First-principles data

- titanium iridium nitride Ti6IrN4 (space group Cmcm): r2SCAN volume per atom 11 Å³ per atom
- MgHf5Co6 (space group Immm): r2SCAN volume per atom 15 Å³ per atom
- Ni-Ir-Ga compound Ni6Ir2Ga (space group P-1): r2SCAN volume per atom 12 Å³ per atom
- copper hafnium sulfide Cu4Hf7S16 (space group R3m): r2SCAN volume per atom 21 Å³ per atom
- Ca-Ir-Ga compound CaIr4Ga6 (space group I-42m): r2SCAN volume per atom 18 Å³ per atom
- Ti-Ta-Mo compound TiTa2Mo (space group P4/mmm): r2SCAN volume per atom 17 Å³ per atom
- Cs4BaPu3O12 (space group R-3): r2SCAN+U volume per atom 18 Å³ per atom
- Ca-Y-Au compound Ca5YAu6 (space group Immm): r2SCAN volume per atom 23 Å³ per atom